ωB97M-V//ωB97X-D3(BJ) run on gaseous Ir(SiH3), name: (silyl)iridium finished: Ir 6s character of the excess-electron orbital in the relaxed anion = 50 %, Ir 5d character of the excess-electron orbital in the relaxed anion = 43 %, RMS radius of the excess-electron orbital in the relaxed anion = 1.7 angstrom
ωB97M-V//ωB97X-D3(BJ) run on gaseous Ir(EtCp), name: (ethylcyclopentadienyl)iridium finished: Ir 6s character of the excess-electron orbital in the relaxed anion = 69 %, Ir 5d character of the excess-electron orbital in the relaxed anion = 7 %, C 2p character of the excess-electron orbital in the relaxed anion = 7 %, fraction of the excess-electron orbital not spanned by the occupied free-atom shells at the anion equilibrium geometry = 16 %, RMS radius of the excess-electron orbital in the relaxed anion = 2.1 angstrom